Calculated properties

compound; symmetry; theory; formation enthalpy [eV per atom]
rock-salt YTe; Fm-3m; r2SCAN+rVV10; -1.5
Heusler AlTiRu2; -; r2SCAN; -0.8
Na6MgCH4I8; No. 216; r2SCAN; -1.1
TlCNO; No. 46; r2SCAN+rVV10; 0.2
MoP2; No. 12; r2SCAN; -0.5
BiLaO2Cl2; No. 129; r2SCAN+D4; -2.5
LiSr2CuH6; P4/mmm; r2SCAN; -0.5
AlBa2GeF2; No. 194; r2SCAN+rVV10; -2.3